Computed values

## ruthenium segregated at the Rh(111)∥TiN(001) coincidence interface, 1.00 nm² of interface per solute atom, surface cell ratio 16:11, relative rotation 4.3°, residual TiN strain 2.4% / -0.8%
DFT-r2SCAN results
remark: not checked against measurements; an idealized interface, with no sites tried inside the TiN; the host has moments that may be an artifact
free-surface segregation energy from a substitutional site in bulk Rh (negative if bound) (solute on the TiN fracture surface): 3.00 eV